monoclinic SrPdAl2 (P21/m); PET-OMat-S (machine-learned potential); shear modulus (Hill average) 30.24 GPa; Young's modulus (Hill average) 76.76 GPa; highest zone-centre vibration of the computed cell 300.2 cm⁻¹; Poisson's ratio (Hill average) 0.269; longitudinal speed of sound in a polycrystal 4.572 km/s; transverse speed of sound in a polycrystal 2.569 km/s
orthorhombic Ba2SnBi2 (Immm); OFR2; density of states within about 0.2 eV of the Fermi level 0.479 states/eV per atom
Li2InAsI6 (R-3); MACE-MPA-0 (machine-learned potential); bulk modulus 11 GPa
orthorhombic PdAu4 (Immm); AM05 (remark: doubtful: it includes the strain energy of another functional's geometry); energy of formation -0.05 eV per atom
hexagonal CeCo3B2 (P6/mmm), (0001) plane strained biaxially by +2%; GGA-PBEsol; density of states within about 0.2 eV of the Fermi level 0.673 states/eV per atom; energy relative to the unstrained cell 8.592 meV/atom; mean in-plane stress, positive in tension 5.689 GPa
rhombohedral NbSeSH (R3m), -3% axial strain in the [11-20] direction; rVV10 (remark: doubtful); mean electron mass 0.72 electron masses
orthorhombic Mn14FeGa (Amm2); PBEsol+DMFT; largest lasting moment of a d shell in the paramagnet 0.800 μB; largest instantaneous moment of a d shell 2.183 μB; mass enhancement of the quasiparticles 1.734
trigonal NiCuAl4 (P3m1), (10-10) plane strained biaxially by -2%; PET-OMat-S (machine-learned potential); energy relative to the unstrained cell 6.464 meV/atom; mean in-plane stress, positive in tension -3.806 GPa
B2 ruthenium monoaluminide, +4.5% [001]/[110] shear strain; OFR2; density of states within about 0.2 eV of the Fermi level 0.771 states/eV per atom; mean Fermi velocity 5.628 10⁵ m/s; energy relative to the unstrained cell 11.51 meV/atom; shear stress 6.252 GPa
trigonal GePtS2Te2 (P-3m1); rev-vdW-DF2; volume 21.9 Å³ per atom
CsTl2TaSe4 (I-42m); optB88-vdW; volume 34.7 Å³ per atom
triclinic C5H6N2O5 (P-1), P = 3 GPa; HSE06+D3(BJ); calculated band gap 3.45 eV